In2Al3As3P2 (Imm2, orthorhombic) was studied in DFT (PBEsol), where its longitudinal speed of sound in a polycrystal equals 5.322 km/s, its transverse speed of sound in a polycrystal equals 2.932 km/s and its elastic Debye temperature equals 338.2 K.